Simulation summary

## Ti-Co-Al compound Ti5Co4Al (P4/mmm, no. 123), -1% biaxial strain in the (110) plane
PBEsol results
remark: doubtful
magnetic moment: 0.22 μ_B/atom

## Mn3CuAl4 (Pmmm)
MS-B86bl results
magnetic moment: 0.83 μ_B/atom

## V-Fe-Co compound V2FeCo3 (C2, no. 5), +4.5% biaxial strain in the (001) plane, other dimensions held
PBEsol results
magnetic moment: 0.62 μ_B/atom

## CuBa2B2O6 (R-3m, no. 166)
SOGGA results
magnetic moment: 0.09 μ_B/atom

## CsOsBr6 (R-3m)
BLYP results
magnetic moment: 0.38 μ_B/atom

## titanium vanadium lead sulfide (TiVPb2S8) (P-3m1, no. 164), on the lattice of TiVSn2S8
HSE06+D3(BJ) results
magnetic moment: 0.08 μ_B/atom

## Eu2CN2O2 (P-3m1, no. 164)
HSE06 results
magnetic moment: 1.71 μ_B/atom

## cesium nickel oxide (CsNiO2) (Cmcm, no. 63), spins ferromagnetic
MS1 results
magnetic moment: 0.25 μ_B/atom

## Mn-W compound Mn2W7 (P-3m1, no. 164)
SCAN results
magnetic moment: 0.48 μ_B/atom

## yttrium iron oxide (Y6FeO12) (R-3, no. 148)
HSE06 results
magnetic moment: 0.21 μ_B/atom

## manganese gallium germanide (Mn5Ga2Ge) (I-4m2, no. 119)
HSE06 results
remark: not the ground state
magnetic moment: 0.00 μ_B/atom

## WV2SnS8 (P2/m)
r2SCAN+D3(BJ) results
magnetic moment: 0.22 μ_B/atom

## TaCo2Ni (I-4m2), +1.5% shear strain between [100] and [001]
WC results
magnetic moment: 0.40 μ_B/atom

## U2SbN2 (P-3m1, no. 164)
r2SCAN results
magnetic moment: 0.64 μ_B/atom

## uranium tungsten boride (UWB4) (Cmmm, no. 65), +1% biaxial strain in the (001) plane
HSE06 results
remark: doubtful
magnetic moment: 0.30 μ_B/atom

## Mn-Au-Sn compound MnAu2Sn (Fm-3m, no. 225), -1.5% uniaxial strain along [111]
PBEsol results
magnetic moment: 1.04 μ_B/atom